Calculated properties

Crystal  Symmetry  System  Method  Remark  Result
bilayer of PtSSe (Se-Pt-S from the bottom) on H-MoTe2 in AbA CbA stacking  -  stacking notation starts at the bottom, capitals mark anions, common in-plane lattice imposed on the layers  rev-vdW-DF2 with spin-orbit coupling  not checked against measurements  valence-band maximum (VBM) at K vs. vacuum above the slab -5.913 eV; VBM weight on layer 1 from the bottom 98 %; VBM weight on layer 2 from the bottom 2 %; CB edge position (0.73 of the way from the zone centre to K) vs. top vacuum level -5.095 eV; contribution of layer 1 from the bottom to the conduction band minimum 18 %; contribution of layer 2 from the bottom to the conduction band minimum 82 %
CuAu-I ordered InGaAs2  P-4m2  Ru on Ga's site, net spin 0 μB at charge +1 and 1 μB at charge 0  HISS  such barriers missed their lab check, and real ones can be far lower  Marcus barrier for electron capture in charge state +1 0.08 eV; classical barrier to hole trapping by the defect in charge state 0, from configuration-coordinate curves 0.04 eV; Marcus barrier for hole capture in charge state 0 0.04 eV
zinc blende ZnTe  -  Si atom occupying a Zn lattice site (Si_{Zn}), charge-neutral defect, Si relaxed from the lattice site to an interstitial-like position next to a vacancy  PBEsol (partly with r2SCAN force constants) + T-matrix and Boltzmann transport  the same calculation in r2SCAN missed its lab check  critical defect density nc for a 10% loss of lattice thermal conductivity (LTC) at room temperature 6.8e+18 cm⁻³; critical defect density nc for a 50% loss of lattice thermal conductivity (LTC) at room temperature 8.7e+19 cm⁻³
ZnSe (F-43m) with Br on 6.25% of the Se sites (1.4×10²¹ cm⁻³)  -  periodic array of neutral dopants, at the undoped r2SCAN lattice, no spin-orbit coupling  LAK on r2SCAN geometries  the same calculation in HSE06 missed its lab check  calculated shift in bandgap energy from the undoped to the doped crystal (host-like band edges) -0.006 eV
V-doped Σ3 (112)[11̄0] symmetric tilt grain boundary in bcc Mo  -  0.73 nm² per solute atom  DFT-r2SCAN  only its sign was checked against measurements  Rice-Wang change in work of separation per solute atom, solute at its most stable site on either fracture surface (negative if embrittling) -0.17 eV; change in work of separation per area, solute in the most favourable surface site on either side of the fracture -0.04 J/m2
Al(acac)Cl2 adsorbed on Al/Cu-terminated θ-CuAl2(101)  -  acac: acetylacetonate  RPBE//rev-vdW-DF2  the same calculation in rev-vdW-DF2 missed its lab check; some starts fell apart, so it may be short-lived  Ead (negative = bound) 0.69 eV; reaction energy of formation from solid aluminum and the gases CH₄, H₂O, HCl and H₂ 2.93 eV
gaseous Rh(OH)Cl2  -  -  ωB97M-V//ωB97X-D3(BJ)  a ground state's spin is unsure  ΔE(singlet → triplet) 9.9 kJ mol⁻¹
near-interfacial V_O in model 2 of an amorphous HfO₂/SiO₂ bilayer, both layers amorphous  -  1.2 Å into the amorphous SiO2 from interface 1, total charge 0, reaction: Si-Si + HF → Si-F + H-Si  r2SCAN+rVV10 + transition-state theory with a kT/h prefactor  one path at one site in one model; an end point may not be fully relaxed; may include a change elsewhere in the stack; the reactants have a lower arrangement; not checked against measurements  decadic logarithm of the forward rate constant in 1/s, corrected for zero-point energy, at 125 °C -5.2; decadic logarithm of the forward rate constant in 1/s, corrected for zero-point energy, at 400 °C 2.4
bare anatase TiO2(101)  -  C atom (bonded to 3 H and C) of intact adsorbed EtSH, coverage 0.86 per nm²  PBEsol ΔSCF on r2SCAN+rVV10 geometries  its lab check passed, but had no case like this  C 1s BE (vs. E_vac of the adsorbate-free surface, one-point calibration to experiment) 290.36 eV
amorphous In-Zn mixed oxide with a molar In-to-Zn ratio of 1:3  -  Zn atom (with a share of the trapped electrons; neighbours O at 1.97, 2.09 and 2.12 Å; nearest metal In at 2.55 Å; 4.7 Å from the defect) at interstitial H (charge -1; as a hydroxyl; nearest metals In at 2.6 Å, Zn at 2.7 Å, In at 2.7 Å, Zn at 2.9 Å and Zn at 2.9 Å)  LAK on r2SCAN geometries  such values missed their lab check; a learned potential made the glass; it may ionize in a larger cell; metals trap two of the electrons, and in HSE06 such forms are almost never as stable as charge +1; includes a lasting rearrangement of the glass  QCC C_Q for Zn-67 27.8 MHz; quadrupole asymmetry parameter η 0.71
Pca2_1 HfO₂ (001) slab in vacuum (6 cation layers)  -  P ∥ c, 1×2 cell, 1 O²⁻ moved (P− face → P+ face) per 52 Å²  one-shot HSE06 on r2SCAN+rVV10 orbitals and geometries  not checked against measurements; it may have no barrier to the lower form; only metastable  γ_surf (mean of both faces) 1.9 J/m2; total energy relative to the bulk m-phase (P21/c) 583.0 meV per cation
InGaZnO4  -  recoiling O atom, layered, Ga/Zn-ordered structure, axes b < a < c, bonded to 1 Ga and 3 In, 182-atom cell at 0 K, kicked along [-0.05 1 0.05], 39° from pointing at a bonded neighbour, on a line that passes 0.5 Å from the O atom 3.3 Å ahead, one trajectory after a recoil of 15.7 eV  r2SCAN molecular dynamics  may be off, as a trajectory didn't conserve energy well  PKA kinetic energy at t = 2.45 fs 14.98 eV; PKA kinetic energy at t = 4.09 fs 13.72 eV; PKA kinetic energy at t = 5.75 fs 11.95 eV; PKA kinetic energy at t = 8.38 fs 9.24 eV; PKA kinetic energy at t = 12.39 fs 8.44 eV; PKA kinetic energy at t = 19.08 fs 6.67 eV